Calculated properties

| formula | system | theory | remark | result |
|---|---|---|---|---|
| amorphous TiO$_{2}$ surface bearing 4.1 OH groups per nm² | tetrakis(dimethylamido)titanium adsorbed on a full inhibitor layer of bis(dimethylamino)dimethylsilane (bound by SiMe2(NMe2)2 + H* → SiC4H12N* + C2H7N; 2.0 per nm²), less one molecule per cell,, 1.46 nm² cell | r2SCAN+rVV10 | one patch of a glass that a learned potential made | nearest-neighbour distance from the molecule's N to surface H 2.23 angstrom; nearest-neighbour distance from the molecule's Ti to surface O 2.14 angstrom; nearest-neighbour distance from the molecule's N to surface Ti 2.17 angstrom; height of the precursor's Ti relative to the undisturbed layer's topmost non-H atom -0.7 angstrom; adsorbate net charge from Bader analysis 0.21 e |
| SiOCH, modeled as methylated amorphous SiO$_{2}$ with 2.8 Si-CH$_{3}$ and 1.4 OH per nm² | Co(CO)3(NO) adsorbed, 1.45 nm² cell | r2SCAN+rVV10 | one patch of a glass that a learned potential made; the slab may have a lower form | nearest-neighbour distance from the molecule's N to surface H 2.38 angstrom; adsorbate net charge from Bader analysis 0.02 e |
| amorphous Si$_{3}$N$_{4}$ surface with 4.3 NH$_{2}$ nm⁻² and 4.3 NH nm⁻² | bis(dimethylamino)dimethylsilane adsorbed, 1.16 nm² cell | r2SCAN+rVV10 | one patch of a glass that a learned potential made; the slab has a lower form | nearest-neighbour distance from the molecule's N to surface H 2.31 angstrom; adsorbate net charge from Bader analysis -0.01 e |
| (2×1)-reconstructed Si$_{0.5}$Ge$_{0.5}$(100) with each dimer atom capped by one H | (dimethylamino)trimethylsilane adsorbed, 1.22 nm² cell | r2SCAN+rVV10 | one random arrangement of the alloy | nearest-neighbour distance from the molecule's N to surface H 2.22 angstrom |
| amorphous HfO$_{2}$ surface bearing 6.7 OH groups per nm² | tetrakis(ethylmethylamido)hafnium adsorbed on a full inhibitor layer of bis(dimethylamino)dimethylsilane (bound by SiMe2(NMe2)2 + H* → SiC4H12N* + C2H7N; 1.7 per nm²), less one molecule per cell,, 1.19 nm² cell | r2SCAN+rVV10 | crowded by its periodic images; one patch of a glass that a learned potential made | nearest-neighbour distance from the molecule's N to surface H 1.74 angstrom; height of the precursor's Hf relative to the undisturbed layer's topmost non-H atom -1.1 angstrom; adsorbate net charge from Bader analysis 0.08 e |
| native copper oxide modeled as Cu$_{2}$O(100) with 5.6 bridging OH nm⁻² | tetrakis(dimethylamido)molybdenum adsorbed, 1.43 nm² cell | r2SCAN+rVV10 | - | nearest-neighbour distance from the molecule's N to surface H 1.75 angstrom; adsorbate net charge from Bader analysis 0.02 e |
| amorphous Si2N2O with 1.7 NH2, 3.4 OH and 3.4 NH per nm² | (dimethylamino)trimethylsilane adsorbed, 1.18 nm² cell | r2SCAN+rVV10 | one patch of a glass that a learned potential made; the slab has a lower form | nearest-neighbour distance from the molecule's N to surface H 1.79 angstrom; adsorbate net charge from Bader analysis 0.05 e |